Simulation summary

Cu3In2AlO6 (P-3m1, no. 164) | SevenNet-l3i5 (machine-learned potential) (remark: without LO-TO splitting) | top zone-centre optical mode: 719 cm^-1